First-principles data

Within DFT (PBEsol), perovskite SrTiO3 with 1 Sr replaced by Ba and 1 Ti by Hf in a supercell of 8 formula units (one quasi-random cell, stress-free, space group R3, pseudocubic axes a ≤ b ≤ c) (remark: not checked against measurements; the cell is polar, so this may be a frozen ferroelectric's response; omits the quantum motion that keeps real SrTiO3 non-polar; includes local shifts around the defects) is found to have a P_ionic from formal oxidation states of 17.7 μC/cm².

Within ωB97X-D3(BJ), the product complex for the gas-phase ligand-exchange reaction TiF4 + Ga(CH3)3 → Ti(CH3)F3 + Ga(CH3)2F (S = 0) is found to have a gallium–fluorine distance for the bond that the reaction forms of 1.95 Å and a Ga-F MBO (bond formed on reaction) of 0.43.

Within DFT (r2SCAN), a F–Ca defect pair (F_i–Ca_Hf) in baddeleyite-type hafnium dioxide (total spin moment of 0 μB in the -1 charge state and 1 μB in the -2 charge state) (remark: the same atoms are lower as another defect; a lower electronic state was found; it has rearranged away from the named sites; one charge is never the lowest (negative U); from an extrapolated curve; such barriers missed their lab check, and real ones can be far lower) is found to have an Eb,n (classical, CC diagram, q = -1 before capture) of 0.06 eV and a Marcus barrier for electron capture in charge state -1 of 0.00 eV.

the reaction Hf(NH2)Cp2* → HfCp2* + NH2* on Hf/N-terminated HfN(100) was studied in rev-vdW-DF2 (remark: this method missed its lab check), where its reaction barrier measured from the adsorbed reactant equals 1.14 eV.

A vacancy–S defect pair (VGa–SAs) in CuAu-type In0.5Ga0.5As (In and Ga in alternate (001) planes (the real alloy is mostly random), charge -2, Cs symmetry, local vibrational mode: the 2nd highest of 2) was studied in RPBE at r2SCAN's lattice, where its harmonic frequency calculated in the 64-atom host supercell with one k-point equals 287 cm-1.

Within DFT (r2SCAN), an O atom (bonded to 3 Ga; 2.78 Å from the defect) at an O vacancy holding one H (charge +1; as H on metal; the missing O was bonded to 1 In and 2 Ga; nearest metals Ga at 2.1 Å, In at 2.5 Å, Ga at 2.6 Å, Ga at 3.2 Å and Ga at 3.4 Å) in amorphous In-Ga-Zn-O (In:Ga:Zn = 1:4:1) (remark: such values missed their lab check; a learned potential made the glass) is found to have an oxygen-17 quadrupolar coupling C_Q of 4.12 MHz and a quadrupolar asymmetry of 0.39.

The band of the O-H stretch of OH bonded to two Zn (one mode per cell) at the reacting site before the step O-H* + Si(OEt)4 → O-Si(OEt)3* + EtOH on amorphous InGaZnO4 with 6.9 OH per nm² (1.2 nm² cell) was studied in rev-vdW-DF2 (remark: such values missed their lab check in r2SCAN+rVV10; one small patch, and a learned potential made the glass), where its harmonic vibrational wavenumber ν̃ equals 3678 cm-1.

A Ga atom (bonded to 4 O; to 5 O without the defect; 2.47 Å from the defect) at interstitial H (charge +1; as a hydroxyl; nearest metals Ga at 2.3 Å, Ga at 2.4 Å, Ga at 2.5 Å, Ga at 2.6 Å and Ga at 3.4 Å) in amorphous Ga-Zn oxide (Ga:Zn = 5:1) was studied in DFT (r2SCAN) (remark: such values missed their lab check; a learned potential made the glass; includes a lasting rearrangement of the glass), where its ⁷¹Ga quadrupolar coupling constant C_Q equals -16.7 MHz and its quadrupolar asymmetry equals 0.85.